Simulation summary

Q: What does DFT (PBEsol) give for Ge(111) with mixed F/I/OLi termination (1/3 ML each) under −2% strain (remark: counted from the hydrogen-terminated face)?
A: The induced surface stress is -0.543 N/m.

Task: estimate the r2SCAN meta-GGA result for Cs₃GdO₃ in C2/m.
Answer: largest local moment 6.78 μ_B, saturation magnetization 0.00 T and E(lowest non-FM order) − E(FM) -1 meV per magnetic atom

Q: What does r²SCAN+rVV10 give for BaNi₂Si₂(103) surface in I4/mmm (NM calculation)?
A: The E_surf is 0.96 J m⁻².

Q: What does HSE06 hybrid DFT give for Sb₂Se₃ in P2₁/c?
A: The theoretical direct band gap is 1.62 eV.
In the lab, Sb2Se3 (orthorhombic, Pnma) shows a smallest direct gap of 1.17 eV (298 K).